[r²SCAN on r²SCAN+rVV10 geometries] pristine platinum (111) substrate, surface Pt atom (bonded to 8 Pt, and to Al of the adsorbate; level with the adsorbate-free surface's top heavy atom; one of 3 alike) beside the adsorbed product of the step AlMe2* → AlMe* + Me* (earlier: AlMe3 monomer dissociates at its bond to Me), θ = 0.94 nm⁻² (remark: one Me had left the Al atom beforehand, which the equation doesn't show; the program warned about the relaxation's electronic state; the product may have lower forms): Bader atomic charge q(Pt) in the electronic ground state = -0.24 e, Bader charge of Pt with the core hole (hole charge included) = -0.15 e
[r2SCAN] RhSi (Pnma), Pt migration by the interstitial mechanism, axes b < a < c: QTAIM charge of Pt in the ground-state configuration = -0.91 e, magnetic moment of Pt in the lowest-energy state = 0 μB, defect relaxation volume in the ground state = 22.0 Å3, shortest Pt-Si distance in the lowest-energy state = 2.41 Å, shortest Pt-Rh distance in the lowest-energy state = 2.77 Å
[r2SCAN] hafnium diboride (HfB₂) (P6/mmm), platinum dopant on a hafnium site: Pt Bader charge = -0.46 e, magnetic moment on the Pt atom = 0 μB, relaxation volume = 2.3 Å3, shortest Pt-B interatomic distance = 2.25 Å
[r2SCAN] Ti₂AlN (P6₃/mmc), platinum dopant on an aluminum site: Pt Bader charge = -2.66 e, magnetic moment on the Pt atom = 0 μB, relaxation volume = -0.1 Å3, shortest Pt-Ti interatomic distance = 2.84 Å, shortest Pt-Al interatomic distance = 2.89 Å